Computed values

We ran r²SCAN on HSE06 geometries on N on O's site next to Zn on Ga's site in InGaZnO4 [P2/m] (Ga and Zn ordered in rows, charge +3, spin 1/2, on the O site with 1 Ga and 3 In at a mean 2.15 Å, about C1 symmetry, nucleus: In with 6 O at 2.12 to 2.32 Å, 3.07 Å from the atom with the most spin) and found that its e²Qq/h of ¹¹⁵In is 176 MHz and its spin density integrated over the atom's Voronoi cell is 0.004 electrons. We ran PBEsol on HSE06 geometries on Mn on In's site in bixbyite In2O3 [Ia-3] (charge 0, spin 2, on the In site with 6 O at a mean 2.19 Å, about C2 symmetry, nucleus: In with 6 O at 2.14 to 2.25 Å, 3.39 Å from the atom with the most spin, mean of 2 alike) and found that its e²Qq/h of ¹¹⁵In is -124 MHz and its spin density integrated over the atom's Voronoi cell is 0.005 electrons.